formula & functional & thermal ionisation energy of the first trapped electron [eV] & optical trap energy of the first electron [eV] & correlation energy U of the defect center [eV] & E$_B$ [eV] \\
\hline
fourfold-coordinated vacancy adjacent to two Sn dopants in polar HfO$_2$ at Δμ(O) = −3 eV & r2SCAN (Freysoldt) & 2.54 & 3.94 & -0.373 & 0.691 \\